Simulation summary

second transition state in the aqueous cleavage of the Si-B bond of SiH2(OH)-BH3⁻ (a cluster model of boron-doped silicon) by water, 3 further explicit waters, in pure water, direct path with no adduct; at this point: Si-O forms and Si-B breaks / B3LYP-D4/C-PCM / Si-B distance (bond to the leaving group) 2.598 Å / magnitude of the imaginary frequency 96 cm-1 / Si-O distance (forming bond) 2.518 Å / angle between the forming bond and the bond to the leaving group 152 degrees